DFT results

| Compound | System | Functional | Remark | W 4f7/2 core-level binding energy relative to E$_{F}$ (calibrated against one experimental peak) [eV] | E$_{B}$(W 4f7/2) − E$_{B}$(substrate W 4f7/2) [eV] |
|---|---|---|---|---|---|
| adsorbate-free W(110) | surface W atom (bonded to 10 W, and to C and Ni of the adsorbate; level with the adsorbate-free surface's top heavy atom; one of 2 alike) beside the adsorbed product of the step Ni(CO)4 → Ni(CO)3* + CO*, coverage 0.88 per nm² | RPBE ΔSCF on r²SCAN+rVV10 geometries | its lab check passed, but had no case like this; the product may have lower forms | 31.16 | -0.23 |